Computed values

Within SCAN, monoclinic In4GaSb3As2 [#8] (remark: doubtful: it includes the strain energy of another functional's geometry) is found to have a mixing enthalpy with respect to Imm2 In4GaAs5 and Imm2 In4GaSb5 of 24.50 meV atom⁻¹.

Within RPBE, the Ca_Lu defect (next to 6 Sb) in cubic Lu4Sb3P [#221] (substituted fraction x = 1/16) (remark: doubtful: the k-points may have missed a band edge, or a crossing of bands) is found to have a calculated occupied-unoccupied gap of 0.000 eV.

The neutral Al_i defect in monoclinic indium aluminum phosphide InAl4P5 [#8] (cell size N_atoms = 30) was studied in hybrid DFT (HSE06), where its calculated occupied-unoccupied gap equals 0.000 eV.

The (001) surface plane of monoclinic Na5Cl3Br2 [#12] (film 12.8 angstroms in thickness) was studied in PBE+D3 (remark: doubtful: it includes the strain energy of another functional's geometry), where its surface energy equals 0.37 J m⁻².

The Cl_Te defect (next to 2 Hf and 1 Sn) in orthorhombic hafnium tin telluride HfSnTe4 [#74] (12.5% Cl substitution) was studied in DFT (r2SCAN), where its lattice constant a equals 8.007 Å, its cell length b equals 8.205 Å, its unit-cell parameter c equals 12.31 Å, its average bond length at the dopant site (3 nearest neighbors) equals 2.898 Å and its ΔV/V (per-atom volumes) equals 0.838 %.

Within DFT (r2SCAN), B substituting for C in Zr2AlC MAX phase [P63/mmc] (12.5% B) is found to have a lattice constant a of 3.331 Å, a unit-cell parameter c of 14.61 Å, an average bond length at the dopant site (6 nearest neighbors) of 2.343 Å and a ΔV/V (per-atom volumes) of 0.931 %.

The (100) surface plane of orthorhombic Co2CSe [#31] (film 7.0 angstroms in thickness) was studied in PW91, where its mean density of states in a window of roughly ±0.2 eV centred on EF equals 0.563 states/eV per atom.

The (11-20) surface plane of rhombohedral magnesium zinc oxide MgZnO2 [#160] (film 4.9 angstroms in thickness) was studied in DFT (LDA), where its VBM depth below vacuum equals 5.88 eV.